First-principles data

Q: What does r²SCAN on HSE06 geometries give for the Hf_Al-Zr_Al complex in aluminium nitride (AlN) (charge 0, spin 1, about Cs symmetry, nucleus: Zr with 5 N at 2.09 to 2.79 Å, part of the defect and with the most spin) (remark: not checked against measurements; the ground state is unsure)?
A: The quadrupole coupling eQVzz/h of ⁹¹Zr is -23.4 MHz.

Q: What does LC-ωPBE-D3(BJ)/SMD//B3LYP-D4 with no outer waters give for the reaction [VO(H2O)5]²⁺ + C6H4O2²⁻ ⇌ [VO(C6H4O2)(H2O)3] + 2 H2O in aqueous solution (ligand, in any protonation state: catecholate) (remark: the same calculation in ωB97M-V/SMD missed its lab check; the method's mean absolute error on like measurements is 10.4 log units)?
A: The log10 of the binding constant at 25 °C is 40.6.

Q: What does PBE0-D3(BJ)/SMD//B3LYP-D4 give for the aqueous cleavage of the Si-O bond of Si(OSiH3)F2-OSiH3 (a cluster model of SiO2) by H3PO4 (no further explicit waters, etchant at 1 mol/L, associative path) (remark: this method missed its lab check; the change with temperature is unreliable)?
A: The log10 of the Eyring rate per bond in s⁻¹ (80 °C, 1 mol/L of etchant) is 2.5 and the log10 of the Eyring rate per bond in s⁻¹ (160 °C, 1 mol/L of etchant) is 2.6.

Q: What does LAK on r²SCAN geometries give for a Zn atom (bonded to 4 O; to 5 O without the defect; 2.78 Å from the defect) at an O vacancy holding two H (charge 0; as two H on metals; the missing O was bonded to 1 In and 2 Zn; nearest metals Zn at 1.9 Å, In at 2.1 Å, Zn at 2.1 Å, Zn at 2.8 Å and Zn at 3.0 Å) in amorphous oxide with a metal composition of In:Ga:Zn = 5:1:6 (remark: such values missed their lab check; a learned potential made the glass; includes a lasting rearrangement of the glass)?
A: The quadrupole coupling C_Q of ⁶⁷Zn is -23.7 MHz.

Task: estimate the DD-PBE0 on HSE06 geometries result for the Si_Hf-V_O complex in o-hafnium(IV) oxide (space group Pca21) (charge +1, spin 1/2, on the O site with 4 Hf at a mean 2.18 Å, about C1 symmetry, nucleus: O with 4 Hf at 2.12 to 2.23 Å, 2.21 Å from the atom with the most spin) (remark: the electron may be partly the host's own).
Answer: isotropic ¹⁷O hyperfine coupling a -13.3 MHz, axial ¹⁷O hyperfine coupling b (A∥ = a + 2b) -3.92 MHz, quadrupole coupling eQVzz/h of ¹⁷O -1.34 MHz and net spin on the atom (in its Voronoi cell) 0.060 electrons

Q: What does r²SCAN+rVV10//rev-vdW-DF2 give for Al–CH3 bond cleavage in Al(acac)(CH3)2* giving Al(acac)(CH3)* + CH3* on Ni(111) (acac: acetylacetonate) (remark: this method puts whole depositions too far uphill; a pose with a barely broken bond is lower)?
A: The reaction energy (each species adsorbed separately) is -0.53 eV.

Task: estimate the ωB97X-D3(BJ) result for the product complex of the gas-phase silylation InF3 + SiH2Cl2 → In(SiHCl2)F2 + HF (singlet).
Answer: entropy at 298 K and 1 bar relative to the separated reactants -138.0 J/(mol K), F-H distance (additional bond between the two reactants) 1.47 Å, F-H Mayer bond order (additional bond between the two reactants) 0.19 and total Hirshfeld charge on the first reactant's atoms -0.21 e

Q: What does harmonic transition-state theory on rev-vdW-DF2 give for the reaction Ru(chd)(CO)2* → Ru(CO)2* + chd* on Al/Ru-terminated RuAl(110) (chd: 1,3-cyclohexadiene) (remark: this method missed its lab check on barriers; DFT didn't follow the whole path)?
A: The log10 of the forward rate constant in s⁻¹ (200 °C) is 1.6, the log10 of the forward rate constant in s⁻¹ (300 °C) is 3.7, the log10 of the forward rate constant in s⁻¹ (400 °C) is 5.1 and the log10 of the backward rate constant in s⁻¹ (300 °C, per site at unit coverages) is 4.4.